First-principles data

| Formula | System | Theory | Remark | Result |
|---|---|---|---|---|
| pristine W(110) | ordered monolayer of the carboxylic acid C12H24O2 (R-COOH → RCOO* + ½ H2, R = undecyl), coverage 4.72 molecules nm⁻², 1 per surface cell | r²SCAN+rVV10 on rev-vdW-DF2 geometries | this kind of calculation missed its lab check; such changes were mostly too negative | change in work function on coating -2.32 eV |
| Co-doped polar orthorhombic Hf₀.₅Zr₀.₅O₂ (Pca2₁) with Co on 6.25% of cation sites and charge-compensating vacancies on 3.12% of O sites | zero stress, single Hf₁₅Zr₁₅Co₂O₆₂ SQS, homogeneous polarization switching via Pbcm, O ions crossing the cation planes | r²SCAN | not checked against measurements | switching barrier 166.1 meV per formula unit; energy of the reversed state relative to the start, with the dopants left in place 20.2 meV per formula unit; spontaneous polarization (half the charge switched along c) 70.1 μC/cm² |
| CHC* dissociation into CH* and C* on the Ni/Si-terminated NiSi(111) surface | - | r²SCAN+rVV10//rev-vdW-DF2 | not checked against measurements; the surface itself rearranges | reaction energy (each species adsorbed separately) -0.34 eV |
| an As dangling bond (backed by one As, one Ga and one In) near the interface of Al2O3 on As-terminated In0.5Ga0.5As(001) | 1.3 Å into the In0.5Ga0.5As from interface 2, the lower As-terminated (001) face of In0.5Ga0.5As against Al2O3 | HSE06 | one site in one model | net spin moment (charge state 0) 1 μB; length of the As atom's shortest bond, to As (charge state 0) 2.452 Å; intrinsic atomic orbital (IAO) charge of the As atom (charge state 0) 0.04 e; largest Hirshfeld spin of one atom, on As (charge state 0) 0.58 μB |
| HCHO/NiAl(110), clean surface | adsorbed without dissociation, 1.08/nm² | r²SCAN+rVV10 | - | deformation energy of the surface 0.41 eV; deformation energy of the adsorbate 2.53 eV; interaction energy of the deformed adsorbate and surface -4.30 eV; nonlocal dispersion term of the adsorption energy -0.20 eV; zero-point energy change on adsorption 0.09 eV; highest harmonic wavenumber of the adsorbate 3116 cm-1 |
| 4H-SiC | titanium interstitial defect (Tiᵢ), spin magnetic moments of 3 and 2 μB in charge states +1 and 0, respectively | r²SCAN | the spin is unsure; from an extrapolated curve; such barriers missed their lab check, and real ones can be far lower | classical capture barrier from the configuration-coordinate curves (electron capture at charge +1) 0.01 eV |
| gaseous IF3⁺ | doublet, cation of: iodine trifluoride | ωB97X-D3(BJ) | - | harmonic wavenumber (mode 1 of 6 in ascending order) 117 cm-1; harmonic wavenumber (mode 2 of 6 in ascending order) 230 cm-1; harmonic wavenumber (mode 3 of 6 in ascending order) 337 cm-1; harmonic wavenumber (mode 4 of 6 in ascending order) 670 cm-1; harmonic wavenumber (mode 5 of 6 in ascending order) 699 cm-1; harmonic wavenumber (mode 6 of 6 in ascending order) 757 cm-1 |
| amorphous Al₂O₃/amorphous InGaZn₄O₇ heterostructure | Zn atom (bonded to 5 O at 1.95 to 2.21 Å; 5.3 Å into the amorphous InGaZn4O7 from the interface) in a stack | HSE06 | one small model of the interface | intrinsic-atomic-orbital (IAO) charge of Zn (ground state) 1.49 e |